Formula  Symmetry  Theory  Remark  E_form [eV/atom]
hexagonal GaAlTe2  P-6m2  r2SCAN+rVV10  -  -0.42
monoclinic FeCoMnNi  P2/m  DFT-LDA  not the ground state; doubtful: it includes the strain energy of another functional's geometry  0.03
Bi2Se5  C2/m  rev-vdW-DF2  -  -0.09
rhombohedral InGaSc5Sb7  R3m  PET-OMat-S (machine-learned potential)  -  -0.32